Calculated properties

Calculations on PrHo3S6 [P21/m] (at 600 K) with r²SCAN yield a 50% thermal conductivity accumulation frequency of 43 cm⁻¹ and a 90% thermal conductivity accumulation frequency of 103 cm⁻¹. With HSE06 + SOC, we obtain for electron transport in barium orthogermanate [P21/c, #14] a thermoelectric power at 600 K and a carrier density of 1e+18 cm⁻³ of -463 uV/K, a thermoelectric power at 600 K and a carrier density of 1e+19 cm⁻³ of -269 uV/K and a thermoelectric power at 600 K and a carrier density of 1e+20 cm⁻³ of -104 uV/K.